First-principles data

crystal & system & functional & remark & ¹¹⁵In quadrupolar coupling constant C_Q [MHz] \\
\hline
amorphous phase of InGaZnO₄ (3 K/ps quench) & In atom (bonded to 6 O; 3.32 Å from the defect) at an O vacancy holding one H (charge +1; as H on metal; the missing O was bonded to 3 In and 1 Zn; nearest metals Zn at 2.0 Å, In at 2.0 Å, In at 2.7 Å, In at 3.1 Å and Ga at 3.3 Å) & HSE06 on r²SCAN geometries & such values missed their lab check, which had only other elements; a learned potential made the glass & -212 \\